First-principles data

Calculations on Ag substituting for Cu in AuCu3 in P63/mmc (1 in 18) with r²SCAN yield a ΔE_sub of 0.36 eV.